We ran r²SCAN+rVV10 on Sn2GeF8 in C2/m and found that its average electron effective mass is 0.83 m_0.
We ran DFT-r2SCAN on LaMg2GeN in Cmcm and found that its mean net atomic charge of La from Bader analysis is 1.73 e, its mean net atomic charge of Mg from Bader analysis is 1.58 e, its mean net atomic charge of Ge from Bader analysis is -2.80 e and its mean net atomic charge of N from Bader analysis is -2.11 e.
We ran DFT-r2SCAN on WGa12Al6 in R-3 and found that its real part of the dielectric function at 633 nm is -17 and its Im(ε) at 633 nm is 35.
We ran DFT-r2SCAN on BaSbO3 in R-3 and found that its shortest Sb–O distance is 2.01 angstrom and its shortest Ba–O distance is 2.84 angstrom.
We ran DFT-r2SCAN on BaIr4B4 in P4_2/n and found that its reflectivity for light of wavelength 450 nm is 45 %, its reflectivity for light of wavelength 550 nm is 47 %, its reflectivity for light of wavelength 633 nm is 46 % and its reflectivity for light of wavelength 650 nm is 46 %.
We ran DFT-r2SCAN on SrMn5As3 in Cmcm and found that its heat of formation is -0.54 eV per atom.
When CaRuSn in P4/nmm is calculated with DFT-r2SCAN, the Fermi-level density of states is 0.30 per eV per atom.
When Sr2ScO4 in I4/mmm is calculated with DFT-r2SCAN, the per-atom electron population of the occupied Sc(3d) states is 1.3, the Sc 3d-band center vs. E_F (occupied states) is -2.22 eV, the per-atom electron population of the occupied O(2p) states is 5.1 and the O 2p-band center vs. E_F (occupied states) is -1.48 eV.
We ran DFT-r2SCAN on Sc2HfRh3Si3 in Amm2 and found that its C44 is 95.8 GPa, its C55 is 105 GPa and its C66 is 109 GPa.
When Ir2ZrGe in Cmcm is calculated with DFT-r2SCAN, the ε″ (interband, 3 eV) is 17 and the ε″ (interband, 5 eV) is 10.
When CsNbSe3 in Cmc2_1 is calculated with r²SCAN with spin–orbit coupling, the spin splitting of the valence band is 0.00 meV, the spin splitting Δ_CB is 15 meV and the conduction-band spin-splitting coefficient α is 0.11 eV Å.
When HgCdF2 in R-3m is calculated with DFT-HSE06, the theoretical energy gap including spin-orbit interaction is 0.00 eV.